Computed values

Compound, Space group, Case, Functional, Remark, Result
gaseous W(NtBu)⁻, -, "quartet, anion of: (tert-butylimido)tungsten", ωB97X-D3(BJ), -, internuclear separation R(W–N) 1.762 Å
monoclinic HfO2, -, "point defect Ru_{i}, net spin moment: 2 μB for charge +4, 1 μB for charge +3", HISS, an unsure charge correction; such values missed their lab check, "E_rel (q = +4, from the q = +3 geometry) 0.99 eV; dimensionless Huang–Rhys coupling constant S for the defect relaxing in charge state +4 from its charge +3 geometry 23; ħω_eff, charge state q = +4, along the +4/+3 configuration coordinate 36 meV; E_rel (q = +3, from the q = +4 geometry) 1.04 eV; dimensionless Huang–Rhys coupling constant S for the defect relaxing in charge state +3 from its charge +4 geometry 25; ħω_eff, charge state q = +3, along the +4/+3 configuration coordinate 36 meV"
La-Cu-Sn compound LaCu2Sn2, "P4/nmm, #129", cell and coordinates from the r²SCAN meta-GGA, r2SCAN with spin–orbit coupling + Boltzmann transport with a constant relaxation time, the same calculation in r2SCAN missed its lab check on Hall coefficients for a constant mean free path, "ordinary Hall coefficient R0 at 295 K in a weak field parallel to a (negative for electron-like carriers) 3.96 ×10⁻¹⁰ m³/C; ordinary weak-field Hall coefficient at 295 K with the field along the c axis (negative for electron-like carriers) 1.93 ×10⁻¹⁰ m³/C; low-field ordinary Hall constant at 295 K, averaged over field directions (positive if hole-like) 3.29 ×10⁻¹⁰ m³/C"
"Si3N4(0001) (β phase, NH2: 6.0 nm⁻², NH: 6.0 nm⁻²)", -, "Cl atom (bonded to Al; accepting 2 H bonds from N) of intact adsorbed AlMe2Cl, adsorbed at an areal density of 0.67/nm²", r2SCAN ΔSCF on r2SCAN+rVV10 geometries, "its lab check passed, but had no case like this", "Cl 2p3/2 binding energy (referenced to the vacuum level of the adsorbate-free surface, calibrated to one measured line) 202.60 eV"